[r2SCAN meta-GGA] Nd11Ni4In9 [Cmmm]: G-modulus = 31 GPa, Young's modulus (Y) = 80 GPa
[r2SCAN+rVV10] palmierite-type Ba3Nb2O8 [R-3m]: G-modulus = 29 GPa, Young's modulus (Y) = 79 GPa